crystal	space group	case	functional	remark	result
reaction Al(CH3)2Cl* → Al(CH3)Cl* + CH3* on Al/Ni-terminated NiAl(110) precovered with 2.4 dmap per nm²	-	1.64 nm² cell, dmap: 1-dimethylamino-2-propoxide	RPBE//rev-vdW-DF2	the layer has a lower arrangement that the search missed; the barrier may be too high, as the path starts above the reactants' lowest state; the layer rearranges into a higher form than its reference, and a lower one may exist; the clean surface's cell may differ in width	transition-state energy relative to that on the clean surface, both referenced to the gas phase 0.61 eV
reaction Ru(dmbd)(CO)3(g) + 5 O3(g) → Ru(s) + 9 CO2(g) + 5 H2(g)	-	dmbd: 2,3-dimethylbutadiene	CCSD(T) with measured sublimation enthalpies	-	298 K reaction enthalpy -39.30 eV
gallium vacancy near the interface of Al$_2$O$_3$ with the (110) surface of In$_{0.5}$Ga$_{0.5}$As	-	site 1.0 Å inside In$_{0.5}$Ga$_{0.5}$As from interface 1, where the upper (110) face of In$_{0.5}$Ga$_{0.5}$As meets Al$_2$O$_3$, with 3 As and 1 O nearest neighbours	DFT-HSE06	one site in one model; the defect moves or rebonds away from this site; includes a wider rearrangement of the stack; not converged with the cell's size; this method missed its lab check; includes rebonding	ΔQ = (Σ m$_i$ ΔR_i²)^½ between charge states +1 and -1 38.7 amu^½ Å
amorphous indium gallium zinc oxide with an atomic ratio of In:Ga:Zn = 2:1:2	-	O atom (bonded to 2 In and 1 Zn at 1.91 to 2.06 Å), pristine structure from quench run 5	LAK on r2SCAN geometries	such values missed their lab check; a learned potential made the glass	¹⁷O NMR quadrupolar coupling parameter C_Q 4.48 MHz
SiBr$_2$CH$_3$(ads) → SiBrCH$_3$(ads) + Br(ads) on the W(110) surface	-	-	rev-vdW-DF2	this method missed its lab check; further bonds break past the saddle; the top lies below the separated reactants or products	activation energy from the adsorbed reactant 0.01 eV
cubic Y$_2$O$_3$	Ia-3, #206	germanium substitutional on yttrium (GeY), Y site type: 6 × O at mean 2.28 Å, spin polarization 0 μB at q = -1 and 1 μB at q = -2, metastable minimum used for q = -1	DFT-r2SCAN	one vibration describes it poorly; such values missed their lab check	Huang-Rhys parameter for charge state -1, from the relaxed geometry of charge state -2 59; effective harmonic phonon energy of the q = -1 potential energy curve in the -1/-2 configuration coordinate diagram 21 meV; effective harmonic phonon energy of the q = -2 potential energy curve in the -1/-2 configuration coordinate diagram 20 meV
α-cristobalite SiO2(101) with 4.9 single silanols per nm²	-	band of the symmetric Si-C stretch of CH3 bonded to Si (mixed with the symmetric Si-O stretch of O bonded to two Si; one mode per cell) at the reacting site before the step O-SiMe3* + Al2Me6 → O-Al2Me5* + SiMe4 (earlier: SiMe3(NMe2) binds at O-H and loses NMe2 as HNMe2), 1.6 nm² cell	DFT-PBEsol	not checked against measurements; less sure, as it couples to atoms that were held; rough, from few k-points	IR intensity per cell summed over both in-plane directions 120 km/mol
amorphous Ga-Zn oxide (Ga:Zn = 1:1)	-	O atom (bonded to 2 Ga and 1 Zn; 2.90 Å from the defect) at interstitial H (charge -1; as a hydroxyl; nearest metals Ga at 2.5 Å, Ga at 2.6 Å, Zn at 2.6 Å, Zn at 2.9 Å and Zn at 3.4 Å)	DFT-r2SCAN	such values missed their lab check; a learned potential made the glass; metals trap two of the electrons; includes a lasting rearrangement of the glass	¹⁷O NMR quadrupolar coupling parameter C_Q 4.42 MHz; quadrupolar asymmetry parameter η$_Q$ 0.65
SiH3 adsorbed on Si-terminated PtSi(011) (axes b < a < c) precovered with 3.8 CH2CHCH2 per nm²	-	1.58 nm² surface supercell	optB88-vdW//rev-vdW-DF2	the same calculation in rev-vdW-DF2 missed its lab check on clean surfaces	formation energy w.r.t. SiH$_4$(g) + H$_2$(g) -0.69 eV; change in adsorbate binding energy from the clean surface (positive = weakened, negative = strengthened) 0.22 eV
reaction HfCp2N* → HfCp2* + N* on Hf/N-terminated HfN(100)	-	-	harmonic transition-state theory on RPBE//rev-vdW-DF2	an adsorbate's ring lies on the surface, and has nearly left its metal; the barrier may be far too high, as the path may not begin at the reactant's lowest pose	log10 k$_{fwd}$ (s⁻¹) at 200 °C -15.6; log10 k$_{fwd}$ (s⁻¹) at 300 °C -10.7; log10 k$_{fwd}$ (s⁻¹) at 400 °C -7.3
gas-phase dissociative ionization e⁻ + MgCp2(OH2) → MgCp(OH2)⁺ + Cp + 2 e⁻	-	-	ωB97M-V//ωB97X-D3(BJ)	not checked against measurements	E$_{th}$ (thermochemical, 0 K) 8.35 eV
m-HfO$_2$	-	complex of a calcium substitutional on hafnium and a niobium substitutional on hafnium (CaHf–NbHf), charge -2, spin 1/2, about C1 symmetry, nucleus: Ca with 7 O at 2.21 to 2.41 Å, part of the defect, 3.26 Å from the atom with the most spin	DFT-HSE06	-	⁴³Ca quadrupolar coupling constant C$_Q$ -1.52 MHz; electric field gradient asymmetry parameter 0.88; spin-up minus spin-down electron count in the atom's Voronoi cell 0.000 electrons
monoclinic ZrO$_2$	-	strontium substitutional on zirconium (SrZr), charge -1, spin 1/2, about C1 symmetry, nucleus: Zr with 7 O at 2.05 to 2.26 Å, 6.83 Å from the atom with the most spin	DFT-HSE06	this charge is never the stable one; the isotropic part is numerically unsure by about 3 MHz; the isotropic part lacks core polarization	isotropic hyperfine parameter a for zirconium-91 -1.60 MHz
gaseous SeH(NHtBu)⁻	-	doublet, in loosely held pieces, anion of: (tert-butylamido)hydridoselenium	ωB97X-D3(BJ)	-	minimum Se-H distance 1.471 Å; selenium–nitrogen distance 3.714 Å
amorphous InGaZnO4 (cooled at 3 K/ps)	-	O atom (neighbours Ga at 1.89 Å (which has 5 O), In at 2.14 Å (6 O), In at 2.24 Å (4 O), In at 2.28 Å (6 O); 2.93 Å from the defect) at an O vacancy holding one H (charge 0; as H on metal; the missing O was bonded to 2 In and 1 Zn; nearest metals In at 1.9 Å, In at 2.1 Å, Zn at 2.1 Å, Ga at 3.3 Å and Zn at 3.4 Å)	LAK on r2SCAN geometries	a learned potential made the glass; it may ionize in a larger cell; this form is never the stable one in HSE06	N$_s$↑ − N$_s$↓ in the atom's PAW sphere 0.006 electrons; n$_p$↑ − n$_p$↓ within the atomic PAW sphere 0.035 electrons
amorphous indium gallium zinc oxide with an atomic ratio of In:Ga:Zn = 1:4:1	-	O atom (bonded to 1 In and 3 Ga; 3.71 Å from the defect) at interstitial H (charge +1; as a hydroxyl; nearest metals Ga at 2.3 Å, Zn at 2.3 Å, Ga at 2.4 Å, Ga at 2.5 Å and In at 2.8 Å)	HSE06 on r2SCAN geometries	such values missed their lab check; a learned potential made the glass	¹⁷O NMR quadrupolar coupling parameter C_Q 1.72 MHz
hexagonal MoC	P-6m2, #187	dissolved Ir, chemical potentials bounded by the elemental phases or spontaneous vacancy formation, competing compounds not considered	RPBE on r2SCAN geometries	not checked against measurements	activation energy for interstitial diffusion at equilibrium under Mo-rich conditions, referenced to the most stable site 8.77 eV; activation energy for interstitial diffusion at equilibrium under C-rich conditions, referenced to the most stable site 9.14 eV
amorphous indium gallium zinc oxide with an atomic ratio of In:Ga:Zn = 4:1:1	-	O atom (bonded to 4 In; 2.65 Å from the defect) at an O vacancy with one H 3.7 Å away (charge -1; as H on metal; the missing O was bonded to 4 In; the metals nearest to the vacant site are Ga at 1.7 Å, In at 1.7 Å, In at 1.8 Å, In at 3.2 Å and Zn at 3.6 Å)	LAK on r2SCAN geometries	such values missed their lab check; a learned potential made the glass; it may ionize in a larger cell; metals trap two of the electrons, and in HSE06 such forms are almost never as stable as charge +1	¹⁷O NMR quadrupolar coupling parameter C_Q -1.52 MHz
m-ZrO$_2$(010) with TiN(001) top and bottom electrodes and 5.5 additional O atoms per nm²	-	Ti atom (bonded to 1 H at 1.75 Å and 6 N at 2.12 to 2.27 Å; bonded to the added H; 4.3 Å into the electrode from the electrode's outer plane) at interstitial H (3.3 Å into the electrode from the electrode's outer plane) in a stack	PBEsol ΔSCF on r2SCAN geometries	atoms' shifts narrowly missed their lab check; one small model of the interface; a lower structure may be missing	defect-induced shift in the Ti 2p binding energy of the same atom 0.00 eV; Ti 2p core-level shift in the initial-state approximation, with respect to the same atom in the absence of the defect -0.03 eV; final-state relaxation contribution to the Ti 2p BE shift vs. the same atom with no defect 0.03 eV
cubic Zn$_4$SeS$_3$	P-43m, #215	yttrium substitutional on zinc (YZn), atomically ordered alloy	DD-RSH-CAM	a charge may not be stable; this method missed its lab check	(0/+) donor level above the valence band 3.46 eV; (0/+) donor level below the conduction band 0.24 eV; (−/0) acceptor level above the valence band 3.48 eV; (−/0) acceptor level below the conduction band 0.22 eV
reaction Ni(iPr-dad)2* → Ni(iPr-dad)* + iPr-dad* on Ni/Si-terminated NiSi(111) precovered with 0.6 iPr-dad per nm²	-	1.54 nm² cell, iPr-dad: 1,4-diisopropyl-1,4-diazabutadiene	r2SCAN+rVV10//rev-vdW-DF2	the same calculation in rev-vdW-DF2 missed its lab check on clean surfaces' barriers; the layer rearranges into a higher form than its reference, and a lower one may exist; DFT didn't follow the whole path	activation energy from the adsorbed reactant 0.79 eV
single-layer α-In$_2$Se$_3$-structured Al$_2$SeTe$_2$ with atomic planes Te/Al/Se/Al/Te from the bottom up	-	AbCaB form, metals in octahedral sites and middle anion centred, fixed polar-phase cell	DFT-r2SCAN	not checked against measurements	energy relative to the polar phase 668.22 meV per 5-atom cell
Rh interstitial in a-ZrSiO$_4$	-	defect charge -1, E$_F$ at mid-gap, mean over cells (lowest-energy site in each)	PBEsol on r2SCAN geometries	not checked against measurements; a learned potential made the glass	solution energy relative to bulk Rh 3.57 eV; E$_{sol}$ vs. isolated Rh atom -3.11 eV
α-Ge	-	titanium interstitial (Ti$_{\mathrm{i}}$), at the measured lattice, charge +2, spin 1, about C3v symmetry, nucleus: Ge with 4 Ge at 2.44 to 2.57 Å and 1 Ti at 2.58 Å, 2.58 Å from the atom with the most spin, mean of 3 alike	DFT-HSE06	-	spin-up minus spin-down electron count in the atom's Voronoi cell 0.007 electrons; N$_s$↑ − N$_s$↓ in the atom's PAW sphere -0.005 electrons; N$_p$↑ − N$_p$↓ in the atom's PAW sphere -0.018 electrons; d-projected spin magnetization within the atom's PAW sphere 0.011 electrons
N vacancy with added H and F near the interface of Al2O3 on GaN(0001)	-	1.5 Å from the Al$_2$O$_3$/Ga-face GaN(0001) interface (interface 1), on the GaN side	DFT-r2SCAN	one site in one model; the same calculation in HSE06 missed its lab check	(+1/-1) charge transition level above the VBM of GaN 2.19 eV
ZrO$_2$(-111) (monoclinic phase, bare surface)	-	reaction Zr* + 4 Htfac(g) → Zr vacancy holding 4 H + Zr(tfac)4(g) (tfac = trifluoroacetylacetonate) at a top Zr atom (originally bonded to 6 O), surface unit cell of 1.33 nm²	r2SCAN+rVV10	this method missed its lab check on which materials etch	overall reaction energy per atom removed -2.75 eV
amorphous indium zinc oxide with an atomic In:Zn ratio of 2:1	-	O atom (neighbours Zn at 2.18 Å (which has 4 O), In at 2.21 Å (6 O), In at 2.23 Å (5 O), In at 2.28 Å (6 O)), undefected host, quenched structure no. 5, broadening width 1 eV, energies corrected to reproduce the experimental peak in ZnO	r2SCAN with a full core hole	not checked against measurements; a learned potential made the glass	O K-edge absorption cross section at the 1st of 3 peaks 1.04 Mb; oxygen K-edge photoabsorption cross section at peak 2 of 3 0.64 Mb; O K-edge NEXAFS cross section at the 3rd of 3 maxima 0.41 Mb
SiO2 on 4H-SiC(11-20)	-	Si on C's site (charge 0; 6.8 Å into the 4H-SiC from the interface; nearest its centre are Si at 0.0 Å, Si at 2.2 Å and Si at 2.2 Å) in a stack	PBEsol on HSE06 geometries	atoms' shifts narrowly missed their lab check; one small model of the interface	average initial-state Si 2p BE shift due to the defect for 4 atoms 2.2 Å from its center -0.49 eV; average initial-state C 1s BE shift due to the defect for 3 atoms 3.1 Å from its center 0.02 eV; initial-state Si 2p binding energy shift due to the defect, for a single atom 3.1 Å from the defect centre 0.19 eV; average initial-state C 1s BE shift due to the defect for 8 atoms 3.2 Å from its center 0.02 eV
amorphous Ga-Zn oxide (Ga:Zn = 1:2)	-	Ga atom (bonded to 4 O; 2.59 Å from the defect) at interstitial H (charge +1; as a hydroxyl; nearest metals Zn at 2.3 Å, Zn at 2.5 Å, Ga at 2.6 Å, Zn at 2.8 Å and Zn at 2.9 Å)	HSE06 on r2SCAN geometries	such values missed their lab check; a learned potential made the glass	quadrupole interaction constant C_Q of the ⁷¹Ga nucleus 17.7 MHz
clean Ni(111)	-	ordered monolayer of the thiol C11H24S (R-SH → RS* + ½ H2, R = undecyl), packing density 5.5 molecules/nm², 2 per supercell	optB88-vdW on rev-vdW-DF2 geometries	not checked against measurements	SAM formation energy per molecule vs the unfunctionalized surface and gas-phase precursor (negative if exothermic) -2.85 eV
β-Si$_3$N$_4$	P6$_3$/m, #176	silver interstitial (Ag$_{\mathrm{i}}$), charge 0, spin 1/2, about C3h symmetry, nucleus: Si with 4 N at 1.72 to 1.77 Å, 2.71 Å from the atom with the most spin, mean of 3 alike	PBEsol on HSE06 geometries	-	spin-up minus spin-down electron count in the atom's Voronoi cell 0.016 electrons
zircon-type HfSiO$_4$	-	copper substitutional on hafnium (CuHf), charge +1, spin 2, about C1 symmetry, nucleus: O with 1 Si at 1.71 Å and 1 Hf at 2.39 Å, 2.45 Å from the atom with the most spin	PBEsol on HSE06 geometries	a lower, rearranged state exists	a$_{iso}$(¹⁷O) -8.88 MHz; ¹⁷O anisotropic HFCC A$_{aniso}$ (A∥ = A$_{iso}$ + 2A_aniso) -18.4 MHz; quadrupolar coupling constant χ of oxygen-17 -6.36 MHz; spin-up minus spin-down electron count in the atom's Voronoi cell 0.565 electrons